Calculated properties

compound, symmetry, case, theory, remark, lateral strain normal to both the tensile axis and [001] at 1% elongation [%], lateral strain normal to both the tensile axis and [001] at 2.5% elongation [%], lateral strain normal to both the tensile axis and [001] at 5% elongation [%], lateral strain normal to both the tensile axis and [001] at 6.2% elongation [%], lateral strain normal to both the tensile axis and [001] at 6.9% elongation [%], lateral strain normal to both the tensile axis and [001] at 7.2% elongation [%]
TaN, Fm-3m, "in tension along [110], other stresses relaxed", r2SCAN meta-GGA, "in r2SCAN the structure is unstable, or nearly so, even before it's strained", -0.8, -1.9, -3.5, -4.2, -4.7, -4.9